harmonic transition-state theory on optB88-vdW//rev-vdW-DF2 gives Me-amd* + SiH2* formation from SiH2N(C(CH3)(NCH3))(CH3)* on (111)-oriented, Si-terminated CoSi2 (Me-amd: N,N'-dimethylacetamidinate) (remark: the same calculation in rev-vdW-DF2 missed its lab check on barriers) a log10(kf/s⁻¹) at 200 °C of 3.9, a log10(kf/s⁻¹) at 300 °C of 5.4, a log10(kf/s⁻¹) at 400 °C of 6.5 and a log10(k_rev/s⁻¹) at 300 °C, per site at unit coverages of 7.6.